formula & space group & theory & result & observed \\
\hline
ZnSeO3 & Pnma & r2SCAN & ΔEf -1.15 eV per atom & ZnSeO3 (phase not stated): formation enthalpy -155.9 kcal/mol (298 K) \\
tetragonal Nb2AuSn & I4/mmm, no. 139 & r2SCAN & phonon energy ħω below which 50% of the resistivity ρ(77 K) arises 13 meV & - \\
Rb2USi4O12 & P-1 & r2SCAN & average phonon frequency of the Rb atoms 67 cm^-1; average phonon frequency of the U atoms 152 cm^-1; average phonon frequency of the Si atoms 600 cm^-1; average phonon frequency of the O atoms 486 cm^-1 & - \\
orthorhombic ZnGaON & Pca21, no. 29 & HSE06 & ε_inf 4.44; optical refractive index 2.11; refractive index anisotropy (Δn) 0.057; reflectivity below the band gap 0.127; clamped-ion polarisability 5.91 Å³ per formula unit & - \\